[transition-state theory on r2SCAN-D4//PBE0-D3(BJ) with Lindemann falloff] the gas-phase reaction Cu(Me-amd) → CuH + CH3NC(CH3)NCH2, Me-amd: N,N'-dimethylacetamidinate (remark: the same calculation in ωB97M-V missed its lab check on main-group rates; the saddle lies below the separated products): log10 of the upper-bound rate coefficient in s⁻¹ (300 °C, 100 Pa N2 buffer gas) = 2.6
[a collision-limit estimate on ωB97M-V//PBE0-D3(BJ) with Lindemann falloff] the gas-phase reaction MoO2Cl → MoO2 + Cl (remark: not checked against measurements): log10 of the upper-bound rate coefficient in s⁻¹ (300 °C, 100 Pa N2 buffer gas) = -26.8
[a collision-limit estimate on PBE0-D3(BJ) with Lindemann falloff] gas-phase reaction MoCp2Cl2 → MoCp2Cl + Cl (remark: not checked against measurements): log10 of the upper-bound rate coefficient in s⁻¹ (300 °C, 100 Pa N2 buffer gas) = -8.2
[a collision-limit estimate on ωB97M(2)//PBE0-D3(BJ) with Lindemann falloff] gas-phase reaction CHCCHCHCHO → CHCHCCH + HCO (remark: not checked against measurements): log10 of the upper-bound rate coefficient in s⁻¹ (300 °C, 100 Pa N2 buffer gas) = -18.4